Calculated properties

With r2SCAN+rVV10, we obtain for SrLaAuTe3 (Cmcm) an electron mass parallel to the a-axis of 0.43 m₀, an electron effective mass along [010] of 1.0 m₀ and a me* along c of 1.2 m₀.
With r2SCAN+rVV10, we obtain for RbLiNbCl6 (P-31c) a me* (∥ ab) of 13 m₀ and a me* along c of 47 m₀.
Calculations on cobalt(II) fluorosulfate (P3̄, No. 147) with r2SCAN+U+rVV10 yield a me* (∥ ab) of 14 m₀.
With r2SCAN, we obtain for AlTiVO₆ (P4₂nm, No. 102) a me* (∥ ab) of 6.7 m₀ and a me* along c of 1.8 m₀.
With r2SCAN+rVV10, we obtain for ZnAu₂I₄ (I4̄2m, No. 121) a me* (∥ ab) of 0.19 m₀ and a me* along c of 0.24 m₀.
With r2SCAN+U, we obtain for Rb3MnF7 (P4/mbm) a me* along c of 10 m₀.
With r2SCAN+rVV10, we obtain for dicesium hexachloroplutonate (P3̄m1, No. 164) a me* (∥ ab) of 25 m₀.
Calculations on Ba2CuTeO6 (I4/mmm) with r2SCAN yield a me* (∥ ab) of 1.6 m₀ and a me* along c of 9.5 m₀.
Calculations on Rb₄SmTm₃Se₈ (R3̄m, No. 166) with r2SCAN+rVV10 yield a me* (∥ ab) of 0.47 m₀ and a me* along c of 0.70 m₀.
With r2SCAN+rVV10, we obtain for SeI₃ (C2/m, No. 12) an electron effective mass along [010] of 0.49 m₀, an electron effective mass at 28° from [101̄] of 1.4 m₀ and an electron effective mass at 30° from [101] of 2.5 m₀.
Calculations on Bi₂Ga₄O₉ (Pbam, No. 55) with r2SCAN yield an electron mass parallel to the a-axis of 0.48 m₀, a me* along c of 0.56 m₀ and an electron effective mass along [010] of 1.4 m₀.
Calculations on MnSe₅ (P2/m, No. 10) with r2SCAN+rVV10 yield a conduction-band effective mass at 17° from the a axis of 0.41 m₀, an electron effective mass along [010] of 0.43 m₀ and an electron effective mass along a direction 17° from the reciprocal axis c* of 2.5 m₀.
Calculations on C₈H₁₂N₂O₆ (P2₁/c, No. 14) with r2SCAN+rVV10 yield an effective mass of electrons at an angle of 16° to the normal of the (100) plane of 4.1 m₀, a me* (16° from [001]) of 9.9 m₀ and an electron effective mass along [010] of 11 m₀.
Calculations on C₄H₁₂AlLi (P2₁/c, No. 14) with r2SCAN+rVV10 yield an electron effective mass at 14° from [101] of 0.56 m₀, an electron effective mass along [010] of 0.57 m₀ and an electron effective mass at 18° from [101̄] of 0.59 m₀.
With r2SCAN, we obtain for SrZnCr₂O₈ (R3̄, No. 148) a me* (∥ ab) of 4.2 m₀ and a me* along c of 13 m₀.
Calculations on Cu₂InGaTe₄ (I4̄, No. 82) with r2SCAN+rVV10 yield a me* (∥ ab) of 0.076 m₀ and a me* along c of 0.089 m₀.